Simulation summary

With RPBE//rev-vdW-DF2, we obtain for the dissociation of adsorbed CH2N into adsorbed HCN and H on Ru(10-11) an activation barrier from the adsorbed reactant of 0.54 eV.
Calculations on Ta(NH3)I4* dissociation into TaI4* + NH3* on the nitrogen-terminated (10-11) surface of ε-TaN with optB88-vdW//rev-vdW-DF2 (remark: the same calculation in rev-vdW-DF2 missed its lab check) yield an activation barrier from the adsorbed reactant of 0.52 eV.
Calculations on the dissociation of adsorbed CH2CH(CH2)O into adsorbed CH2CHCH2 and O on Mo(111) with r²SCAN+rVV10//rev-vdW-DF2 (remark: the same calculation in rev-vdW-DF2 missed its lab check) yield an activation barrier from the adsorbed reactant of 0.44 eV.
Calculations on the reaction Mo(OH)* → Mo* + OH* on Si-terminated Mo3Si(110) with r²SCAN+rVV10//rev-vdW-DF2 (remark: the same calculation in rev-vdW-DF2 missed its lab check) yield an activation barrier from the adsorbed reactant of 0.69 eV.
With r²SCAN+rVV10//rev-vdW-DF2, we obtain for the reaction CH3CH2CH3* → CH3CH2CH2* + H* on W(110) (remark: the same calculation in rev-vdW-DF2 missed its lab check) an activation barrier from the adsorbed reactant of 0.67 eV and an energy of the transition state relative to the gas-phase reactant of 0.20 eV.
Calculations on SiH3Cl(a) → SiH3(a) + Cl(a) on the Si-terminated (111) face of NiSi2 with rev-vdW-DF2 (remark: this method missed its lab check) yield an activation barrier from the adsorbed reactant of 0.55 eV and an energy of the transition state relative to the gas-phase reactant of 0.26 eV.
With r²SCAN+rVV10//rev-vdW-DF2, we obtain for COH* dissociation into OH* and C* on the Al-terminated γ-TiAl(110) surface (remark: the same calculation in rev-vdW-DF2 missed its lab check; the slab's lower magnetic state isn't used) an activation barrier from the adsorbed reactant of 0.09 eV.
With rev-vdW-DF2, we obtain for the reaction Al(CH3CH(CH2)CH3)3* → Al(CH3CH(CH2)CH3)2* + CH3CH(CH2)CH3* on Al/Ni-terminated NiAl(110) precovered with 1.8 (Cp) per nm² (1.64 nm² cell) (remark: this method missed its lab check on clean surfaces' barriers; an adsorbed state may be short-lived; the saddle has no imaginary mode on a rigid slab; getting through the layer probably has a higher barrier) an activation barrier from the adsorbed reactant of 0.31 eV.
With RPBE//rev-vdW-DF2, we obtain for the reaction Rh(CH3C(O)CHC(CH2)O)(acac)2* → Rh(acac)2* + CH3C(O)CHC(CH2)O* on Rh(211) (acac: acetylacetonate) an activation barrier from the adsorbed reactant of 0.36 eV.
Calculations on the decomposition step of surface-bound cyclic CCCH2CH2CCHCH2CH2 to cyclic CCCH2CH2CHCCH2CH plus adsorbed H on Ir(211) with rev-vdW-DF2 (remark: this method missed its lab check) yield an activation barrier from the adsorbed reactant of 0.73 eV.
Calculations on the reaction Ni(dmap)* → Ni(CH3N(CH3)CH2C(CH3)O)* + H* on Ni-terminated δ-Ni2Si(100) (axes b < a < c) (dmap: 1-dimethylamino-2-propoxide) with r²SCAN+rVV10//rev-vdW-DF2 (remark: the same calculation in rev-vdW-DF2 missed its lab check) yield an activation barrier from the adsorbed reactant of 0.79 eV.
Calculations on the reaction Al(EtCp)Cl2* → Al(EtCp)Cl* + Cl* on Al/Ir-terminated IrAl(110) with RPBE//rev-vdW-DF2 yield an activation barrier from the adsorbed reactant of 0.40 eV and an energy of the transition state relative to the gas-phase reactant of -0.72 eV.
With r²SCAN+rVV10//rev-vdW-DF2, we obtain for the surface reaction CH3OH_ads → CH3_ads + OH_ads on C54 TiSi2(111), Si termination (remark: the same calculation in rev-vdW-DF2 missed its lab check; a structure isn't fully relaxed) an activation barrier from the adsorbed reactant of 0.93 eV and an energy of the transition state relative to the gas-phase reactant of 0.37 eV.
With RPBE//rev-vdW-DF2, we obtain for *C2H5 → *CH3CH + *H on t-MoSi2(112) (tetragonal phase, Si-terminated) (remark: the barrier may be too low, as DFT didn't follow the whole path) an activation barrier from the adsorbed reactant of 1.74 eV.
With optB88-vdW//rev-vdW-DF2, we obtain for the reaction CH3CHNCH3* → CH3CNCH3* + H* on Al-terminated RuAl(100) (remark: the same calculation in rev-vdW-DF2 missed its lab check) an activation barrier from the adsorbed reactant of 0.43 eV and an energy of the transition state relative to the gas-phase reactant of -1.10 eV.
With RPBE//rev-vdW-DF2, we obtain for H loss from cyclo[CCHCHCHCH]* to the surface, giving cyclo[CCCHCHCH]* + H*, on Al/Rh-terminated RhAl(110) an activation barrier from the adsorbed reactant of 0.49 eV.
With r²SCAN+rVV10//rev-vdW-DF2, we obtain for the reaction Al(C2H5)2(Cp)* → Al(C2H5)2* + (Cp)* on Al-terminated θ-CuAl2(001) (remark: the same calculation in rev-vdW-DF2 missed its lab check) an activation barrier from the adsorbed reactant of 0.30 eV and an energy of the transition state relative to the gas-phase reactant of -1.04 eV.
With RPBE//rev-vdW-DF2, we obtain for the dissociation of adsorbed CH3CH(CH3)NC into adsorbed CH3CH(CH2)NC and H on Ni(111) an activation barrier from the adsorbed reactant of 1.35 eV.
Calculations on the reaction CNH2* → NH2* + C* on Ru/Si-terminated CsCl-type RuSi(110) with RPBE//rev-vdW-DF2 (remark: the surface itself rearranges) yield an activation barrier from the adsorbed reactant of 1.34 eV.
Calculations on CNH2* dissociation to CNH* + H* on Si-terminated PtSi(011) (cell axes ordered b < a < c) with optB88-vdW//rev-vdW-DF2 (remark: the same calculation in rev-vdW-DF2 missed its lab check; the surface itself rearranges) yield an activation barrier from the adsorbed reactant of 0.99 eV.